Calculated properties

## NaNbTe₂ (P6₃/mmc)
the study of doping limits (r2SCAN+rVV10, against HSE06's band edges) results
p-type pinning level E_pin − E_VBM: -1.00 eV
n-type doping limit below the conduction band minimum: 0.96 eV

## PbNb₂O₆ (C2/c)
HSE results
calculated energy band gap: 3.9 eV

## Ta₄CN₃ (P6₃/mmc)
GGA-PBEsol results
net spin moment: 0.0 μB per atom

## β-MnS (F4̄3m)
r2SCAN+rVV10 results
maximum local moment m_max: 4.09 μ_B
volume magnetization μ_0M: 0.00 T
magnetic energy difference ΔE = E_other − E_FM (lowest-energy other order): -210 meV per magnetic atom
measured: ordered moment = 5 μB (β, for Mn, 4.7 K)